Computed values

According to r²SCAN, monoclinic Cs2Na2ThO4 (C2/m) has an electron effective mass for density of states calculations of 0.52 mₑ, a N_C (300 K) of 9.4e+18 cm⁻³, a ΔE to next CB of 1.09 eV, a hole effective mass m_p* of 6.7 mₑ, a DOS effective mass m*_DOS (holes) of 7.7 mₑ and an effective density of states in the valence band at 300 K of 5.3e+20 cm⁻³.

According to HSE, γ-BaAlF5 has a computed E_g (direct) of 9.79 eV and a computed band gap including spin-orbit coupling of 9.80 eV.